GeSi2O6 (space group C2), -1.6% uniaxial strain along [001]
functional: PBE
V/N: 14 Å^3/atom